formula; space group; case; method; remark; result
Pt10NiPd; Cm; -; EAM (force field); -; bulk modulus K 261 GPa
Ag₄Sn; I4/m; (110) facet, film 4.6 angstroms in thickness; hybrid DFT (HSE06); doubtful: it includes the strain energy of another functional's geometry; specific surface energy 0.92 J/m2
Fe₂AlSi; P4/mmm; (110) facet, film 7.9 angstroms in thickness; MACE-MPA-0 (machine-learned potential); -; specific surface energy 1.78 J/m2
RhPd₂Cu₅; I4/mmm; (100) facet, film 7.6 angstroms in thickness; DFT (r2SCAN); -; "average nearest-neighbor distance 2.506 Å; separation of the film's two opposite outermost atomic planes 5.888 Å; shortest interatomic contact 2.457 Å"
lanthanum disulfide; Pnma; P_S center (site 2 of 3), 1-in-32 replacement; DFT (r2SCAN); doubtful: the moment doesn't fit the electron count, so bands are partly filled on this k-mesh; "net spin magnetization integrated over the cell 0.577 μB; largest local spin magnetic moment μ_spin 0.215 μB"
MgPbBr₄; P2/m; isolated sheet, 2 ML; r2SCAN+D3(BJ); -; cleavage energy Ecl 0.19 J/m2
ScSbTe; Pnma; (001) facet, film 14.5 angstroms in thickness; BEEF-vdW; -; conduction band minimum below the vacuum level 4.49 eV
Cu3Sn; I4/mmm; neutral Cu vacancy (site 1 of 2), 32-atom cell; DFT (r2SCAN); -; "mean radial displacement of the defect's first coordination shell (positive outward) -0.001 Å; maximum host-atom displacement 0.055 Å"